Calculated properties

wurtzite GaN [P63mc], Mn on Ga's site next to interstitial H, net spin 4 μB at charge +1 and 5 μB at charge 0 by HISS + one-dimensional multiphonon theory with HSE06 coupling (remark: other routes probably dominate; such values missed their lab check badly, and real capture can be far faster) => direct nonradiative multiphonon electron capture cross section at room temperature, initial charge state +1 2.3e-24 cm²
beta-Ga2O3 [C2/m], Sn on Ga's site next to a vacancy of O, on the Ga site with 6 O neighbours at a mean 2.00 Å and the O site with 4 Ga neighbours at a mean 2.01 Å, net spin 1 μB at charge +2 and 0 μB at charge +1, in a metastable form at charge +2 and +1 by DD-r2SCAN + one-dimensional multiphonon theory with HSE06 coupling (remark: one charge is never the lowest (negative U); the pair isn't bound at some charges; from an extrapolated curve; such values missed their lab check badly, and real capture can be far faster) => direct nonradiative multiphonon electron capture cross section at room temperature, initial charge state +2 2.8e-15 cm²
quartz (silicon dioxide) [#154], Li in an interstitial position next to a S atom occupying an O lattice site (Li$_{i}$–S$_{O}$), spin magnetic moments of 1 and 0 μB in charge states 0 and -1, respectively by HSE06 + one-dimensional multiphonon theory (remark: one charge is never the lowest (negative U); the carrier changes its orbital on the way; depends on where the coupling is taken; such values missed their lab check badly, and real capture can be far faster) => direct nonradiative multiphonon electron capture cross section at room temperature, initial charge state 0 2.4e-15 cm², direct nonradiative multiphonon electron capture cross section at T = 150 K, initial charge state 0 1.5e-15 cm², direct nonradiative multiphonon electron capture cross section at T = 450 K, initial charge state 0 3.2e-15 cm², direct multiphonon electron capture coefficient at room temperature for the defect in charge state 0 4e-08 cm³/s, E$_{a}$ of the electron capture cross section around 300 K, defect initially in charge state 0 0.02 eV
gallium(III) arsenide (GaAs), As vacancy defect next to antisite Ga on the As sublattice (Vac$_{As}$–Ga$_{As}$), net spin moment: 1 μB for charge 0, 0 μB for charge -1, metastable defect configuration for charge -1 by r2SCAN + one-dimensional multiphonon theory with HSE06 coupling (remark: from an extrapolated curve; other routes probably dominate; such values missed their lab check badly, and real capture can be far faster) => σ$_{p}$ (direct multiphonon, 300 K, q = -1) 6.1e-15 cm²